First-principles data

Formula  Space group  Case  Functional  Remark  Result
gas-phase dissociative ionization e⁻ + RhCp(C2Me2) → Rh(C2Me2)⁺ + Cp + 2 e⁻  -  C2Me2: 2-butyne  PBE0-D3(BJ)//ωB97X-D3(BJ)  not checked against measurements; a ground state's spin is unsure  thermochemical onset at 0 K 10.71 eV
a-SiO$_2$ slab with 4.1 surface OH per nm²  -  reaction O-[C4H12NSi]* + Hf(MeCp)2Me2 → O-Hf(MeCp)2Me* + [C4H12NSi]Me (Hf(MeCp)2Me2 = dimethylbis(methylcyclopentadienyl)hafnium) at a full inhibitor layer of bis(dimethylamino)dimethylsilane (bound by SiMe2(NMe2)2 + H* → SiC4H12N* + C2H7N; 2.1 per nm²), 1.45 nm² slab cell, gas phase at 10 Pa  transition-state theory on rev-vdW-DF2//r²SCAN+rVV10  not checked against measurements; a higher saddle may lie on the way; from a constrained structure, not a true saddle; one patch of a glass that a learned potential made; the slab has a lower form; with estimated vibrations  decadic logarithm of the rate coefficient in s⁻¹ for reaction out of the adsorbed state at 250 °C -14.9
dicobalt hexacarbonyl tert-butylacetylene adsorbed on fluorinated monoclinic HfO2(-111), with 18.3 F per nm²  -  associative (non-dissociative) adsorption at 0.76 nm⁻²  RPBE-D3//r²SCAN+rVV10  not checked against measurements; the surface is metastable, as it has a lower form; a bond of the surface opens  adsorption energy, defined as E(adsorbate/surface) − E(surface) − E(free adsorbate) -0.49 eV
Al(CH$_3$)$_2$Br adsorbed on the Mo(111) surface  -  -  rev-vdW-DF2  -  nearest-neighbour Al_ads–Mo_surf distance 2.68 angstrom; nearest-neighbour Br_ads–Mo_surf distance 2.60 angstrom; nearest-neighbour C_ads–Mo_surf distance 2.27 angstrom; d_Al–Br of the adsorbed species 2.62 angstrom; maximum Al-C bond length within the adsorbate 2.20 angstrom
aqueous conversion of [AsO2(C2H3O2)(OH)]⁻ (tetrahedral, singlet, ligand bound by 1 carboxyl O) to [As(C2H3O2)(OH)5]⁻ (octahedral, singlet, ligand bound by 1 carboxyl O)  -  balanced by liquid water; ligand, in any protonation state: acetate  ωB97M-V/SMD//B3LYP-D4 with 12 explicit outer waters and a learned potential's vibrations  not checked against measurements; unsure by about 10 kJ/mol; a species may have a lower form  ΔG° at 25 °C 27.0 kJ/mol
BO* → B* + O* on Ru(10$\bar{1}$5)  -  -  harmonic transition-state theory on rev-vdW-DF2  this method missed its lab check on barriers; the barrier may be too low, as DFT didn't follow the whole path  log10 of the rate constant of the forward reaction in s⁻¹ at 200 °C -4.5; log10 of the rate constant of the forward reaction in s⁻¹ at 300 °C -1.5; log10 of the rate constant of the forward reaction in s⁻¹ at 400 °C 0.5; log10 of the reverse rate constant in s⁻¹ at 300 °C, per site at unit coverages 2.8
gas-phase reaction HfI4 + SiH(OSiH3)3 → Hf(Si(OSiH3)3)I3 + HI  -  second reactant: a molecular model of a hydride; surface modeled: silica  r²SCAN-D4//ωB97X-D3(BJ)  not checked against measurements; the saddle lies below the separated products; another of the model's groups binds in the highest saddle, which may lie too low  activation enthalpy at 298 K relative to the separated reactants on the singlet surface 187.6 kJ/mol
Co(NO) adsorbed on the Co(0001) surface  -  -  RPBE//rev-vdW-DF2  the same calculation in rev-vdW-DF2 missed its lab check; a ligand is bound by another atom than usual  formation energy referenced to solid Co and gas-phase NH$_3$, H$_2$O and H$_2$ 3.34 eV
TiN(100) (clean surface)  -  bis(cyclopentadienyl)dihydridomolybdenum adsorbed on a full inhibitor layer of aniline (bound by aniline → C6H6N* + ½ H2; 4.5 per nm²), less one molecule per cell,, A = 1.78 nm² per cell  r²SCAN+rVV10  not checked against measurements  molecular adsorption energy (negative if bound) -0.52 eV
reduced-density amorphous InGaZnO$_4$ (ρ = 4.75 g cm⁻³)  -  In atom (bonded to 5 O; 2.82 Å from the defect) at interstitial H (charge +1; as a hydroxyl; nearest metals Zn at 2.5 Å, Ga at 2.6 Å, Zn at 2.6 Å, In at 2.6 Å and In at 2.8 Å)  r²SCAN  such values missed their lab check, which had only other elements; a learned potential made the glass  quadrupole coupling constant C_Q of ¹¹⁵In 103 MHz; electric field gradient asymmetry parameter 0.80
t-HfO$_2$ (space group P42/nmc) co-doped with 6.25% Gd and 3.12% Si on cation sites plus 1.56% compensating V_O per O site  -  relaxed lattice parameters and positions (zero stress), one Hf$_{29}$Gd$_2$SiO$_{63}$ SQS, no configurational averaging  HSE  not checked against measurements; the tetragonal cell is distorted, and is tetragonal only on average  pseudocubic short-axis length 5.091 angstrom; intermediate pseudo-cubic cell parameter 5.111 angstrom; longest pseudocubic lattice parameter 5.162 angstrom
amorphous Al$_2$O$_3$ with OH (rearranged, 3.6 HF adsorbed per nm²)  -  reaction HF(g) → HF(surface, split or whole), surface area of 1.11 nm² per cell  rev-vdW-DF2//r²SCAN+rVV10  not checked against measurements; a rebuilt layer, which a real surface needn't reach; one patch of a glass that a learned potential made  mean ΔE$_{rxn}$ from zero up to this coverage -1.36 eV; ΔE$_r$ averaged over the coverage interval starting at 1.8 nm⁻² and ending at this coverage -1.27 eV
gas-phase reaction Hf(CH3O)(MeCp)2(CH3) + Si(NH2)4 → Hf(CH3O)(MeCp)2(NH2) + Si(CH3)(NH2)3  -  second reactant: a molecular model of an amino group; surface modeled: silicon nitride  r²SCAN-D4//ωB97X-D3(BJ)  not checked against measurements; another of the model's groups binds in the highest saddle, which may lie too low; part of the path wasn't followed, so the barrier may be higher  activation enthalpy at 298 K relative to the separated reactants on the singlet surface 103.1 kJ/mol
ZnO (zinc oxide)  -  lithium–silicon complex (Li$_{Zn}$–Si$_{Zn}$), charge +1, atom: O with 1 Si at 1.64 Å, 2 Zn at 2.06 Å and 1 Li at 2.22 Å, 1.6 Å from the defect  r²SCAN  -  O Bader charge q (ground state) -1.51 e; shift in the QTAIM atomic charge of O from its value in the defect-free crystal -0.24 e
gaseous Ir(OAc)  -  name: (acetato)iridium  B2GP-PLYP-D3(BJ)//ωB97X-D3(BJ)  not checked against measurements; a ground state's spin is unsure; spin-contaminated  adiabatic EA (anion rearranges during geometry optimization) 1.84 eV; vertical detachment energy (VDE) of the structurally rearranged anion 2.23 eV
the gas-phase ion-pair formation e⁻ + SbH2(iPr) → SbH(iPr)⁺ (rearranged) + H⁻ + e⁻  -  -  CCSD(T)//ωB97X-D3(BJ)  not checked against measurements  thermochemical onset at 0 K 9.70 eV
ordered Hf$_{0.5}$Zr$_{0.5}$O$_2$  Cmmm, No. 65  indium substitutional on hafnium, μ$_i$ = μ$_i$(pure element) for every species  rev-vdW-DF2 with HSE06 band edges  not checked against measurements  formation energy ΔE$_f$ with the Fermi level at the center of the bandgap 5.97 eV; preferred defect charge q with the electron chemical potential at mid-gap -1 e
LaCu$_2$Ge$_2$  I4/mmm, No. 139  relaxed using the r2SCAN functional  r²SCAN with spin–orbit coupling  -  resistivity–mean free path product for transport along a, constant-λ approximation 17.1 ×10⁻¹⁶ Ω m²; product of bulk resistivity and electron mean free path for current along c, with constant mean free path 13.3 ×10⁻¹⁶ Ω m²; ratio λ/⟨σ⟩ of mean free path to direction-averaged conductivity (constant λ) 15.6 ×10⁻¹⁶ Ω m²
Au (gold)  Fm$\bar{3}$m, No. 225  freestanding 1.24 nm thick membrane with (100) surface orientation, made, 6-atomic-layer-thick film  r²SCAN  not checked against measurements  energy per atom relative to the bulk crystal at 0 K 0.185 eV per atom; excess energy per unit nominal surface area at 0 K 1.04 J m⁻²
surface reaction SiClCH2CHCH2(a) → CH2CHCH2(a) + SiCl(a) over Si-terminated IrSi(011) (axes b < a < c)  -  -  harmonic transition-state theory on r²SCAN+rVV10//rev-vdW-DF2  the same calculation in rev-vdW-DF2 missed its lab check on barriers; no saddle was found on the path  log10 of the rate constant of the forward reaction in s⁻¹ at 200 °C 2.2; log10 of the rate constant of the forward reaction in s⁻¹ at 300 °C 4.6; log10 of the rate constant of the forward reaction in s⁻¹ at 400 °C 6.3; log10 of the reverse rate constant in s⁻¹ at 300 °C, per site at unit coverages 6.5
vapor-phase ligand metathesis of Ni(CH$_2$CHCH$_2$)$_2$ with BH$_3$ giving NiH(CH$_2$CHCH$_2$) and BH$_2$CH$_2$CHCH$_2$  -  -  collision-limit rate theory on r²SCAN-D4//ωB97X-D3(BJ)  not checked against measurements; no saddle was found, and the real rate may be far lower  log10 of an upper limit on the rate constant (cm³ molecule⁻¹ s⁻¹) at 100 °C in the high-pressure limit -25.5; log10 of an upper limit on the rate constant (cm³ molecule⁻¹ s⁻¹) at 200 °C in the high-pressure limit -21.5; log10 of an upper limit on the rate constant (cm³ molecule⁻¹ s⁻¹) at 300 °C in the high-pressure limit -18.8; log10 of an upper limit on the rate constant (cm³ molecule⁻¹ s⁻¹) at 400 °C in the high-pressure limit -17.0
I atom loss from gaseous RuOI$_2$ to form RuOI  -  -  B2GP-PLYP-D3(BJ)//ωB97X-D3(BJ)  not checked against measurements; a ground state's spin is unsure  ΔE$_{diss}$(0 K) 2.84 eV
amorphous indium gallium zinc oxide with an atomic ratio of In:Ga:Zn = 4:1:1  -  O atom (bonded to 2 In, 1 Ga and 1 Zn; 3.84 Å from the defect) at an O vacancy holding two H (charge 0; as two H on metals; the missing O was bonded to 3 In and 1 Ga; nearest metals In at 2.2 Å, In at 2.2 Å, In at 2.2 Å, Ga at 2.3 Å and In at 3.1 Å)  r²SCAN  not checked against measurements; a learned potential made the glass; with the core hole its sign may differ  initial-state O 1s core-level shift (CLS) from the mean O binding energy in the defect-free film 0.17 eV; change in the atom's initial-state O 1s binding energy on introducing the defect 0.05 eV
CH$_3$NCHC(CH$_2$)OH* dissociation to CH$_3$NCHC(CH$_2$)O* + H* on Ni-terminated δ-Ni$_2$Si(100) (cell axes ordered b < a < c)  -  -  optB88-vdW//rev-vdW-DF2  the same calculation in rev-vdW-DF2 missed its lab check  forward barrier E$_a$,fwd, referenced to the adsorbed reactant 0.85 eV; transition-state energy referenced to the vapour-phase reactant -1.18 eV